C2H7ClN4O5 (space group P2_1/c, #14) (at 2 gigapascals) was studied in HSE06+D3(BJ) (remark: without LO-TO splitting), where its highest zone-center phonon frequency equals 3697 cm⁻¹.
WHf2Si2C5 (space group R3m, #160) was studied in PET-OMAD-S (machine-learned potential), where its elastic constant C44 equals 27.52 GPa, its Poisson's ratio (Hill average) equals 0.359, its longitudinal speed of sound in a polycrystal equals 5.547 km/s, its transverse speed of sound in a polycrystal equals 2.600 km/s and its elastic Debye temperature equals 371.0 K.